| formula | system | theory | remark | electric quadrupole coupling constant C_Q of the O-17 nucleus [MHz] | quadrupole asymmetry parameter η |
|---|---|---|---|---|---|
| amorphous indium-gallium oxide (3:1 In:Ga) | O atom (bonded to 3 In; 2.93 Å from the defect) at an O vacancy holding one H (charge +1; as H on metal; the missing O was bonded to 3 In and 1 Ga; nearest metals In at 2.1 Å, In at 2.1 Å, Ga at 2.4 Å, In at 2.6 Å and In at 3.6 Å) | DFT-r2SCAN | such values missed their lab check; a learned potential made the glass | 5.17 | 0.53 |